Simulation summary

## germanium (space group C2/m)
GFN1-xTB (tight binding) results
lowest optical-branch frequency at the BZ center (negative for an imaginary mode): 46.48 cm-1

## Ga2Al4Sb3As3 (space group P3m1)
GAM results
E_form: 0.15 eV atom⁻¹

## K₂FeSe₂ (space group Ibam)
r2SCAN results
E_form: -1.06 eV atom⁻¹

## B11 TiAu (space group P4/nmm), +1.5% biaxial strain in the (110) plane
TM results
reflectivity R(λ = 589 nm): 58.74 %
refractive index n (λ = 589 nm): 3.381
extinction coefficient κ (λ = 589 nm): 3.686
refractive index n (λ = 193 nm): 1.329
extinction coefficient κ (λ = 193 nm): 2.076

## ZnSnO3 (space group Amm2)
SOGGA results
remark: doubtful
harmonic mean of the directional hole effective masses: 1.411 m0

## Mg₂SnS₂Te (space group P3m1)
PET-MAD-S 1.6 (machine-learned potential) results
bulk modulus K: 54 GPa

## MgP4O8 (space group P-1)
PBEsol results
remark: doubtful
me*: 3.49 m0

## Hf3Nb2C4 (space group C2/m)
r2SCAN results
average Hf-site bond length (first coordination sphere): 2.301 Å

## BeZn₃Se₄ (space group P4̄3m), +1.5% uniaxial strain along [001]
PET-MAD-S 1.6 (machine-learned potential) results
E_strain: 1.027 meV atom⁻¹
applied uniaxial stress (σ > 0 for tension): 0.996 GPa

## C14H12O8S4 (space group P-1), +1.2% uniaxial strain along [100]
r2SCAN results
me*: 3.24 m0

## Hf₂W₂N₃ (space group Imm2)
PBEsol results
average DOS within approximately ±0.2 eV of the Fermi level: 0.481 states/eV per atom

## ZnSeO4 (space group I41/a), +0.75% uniaxial strain along [100]
r2SCAN+D3(BJ) results
optical absorption threshold at 10 per micron: 4.378 eV
reflectivity R(λ = 589 nm): 11.21 %
refractive index n (λ = 589 nm): 2.007
extinction coefficient κ (λ = 589 nm): 0.000
refractive index n (λ = 193 nm): 1.995
extinction coefficient κ (λ = 193 nm): 0.540

## Co6Pd2SiGe3 (space group P3m1)
PET-OMat-S (machine-learned potential) results
E_form: -0.20 eV atom⁻¹

## BNH2 (space group P43212), at 1.5 GPa
HISS results
computed bandgap energy: 6.67 eV

## Fe₃PtSi₄ (space group R3)
HSE06 results
mean atomic volume: 11.6 A^3/atom

## germanium(IV) selenide (space group I4̄2d), at 8 GPa
HSE06 results
computed direct band gap: 1.972 eV
harmonic mean of the directional hole effective masses: 0.307 m0
measured: GeSe2 (P21/c) at ambient pressure: band gap 2.5 eV (crystalline)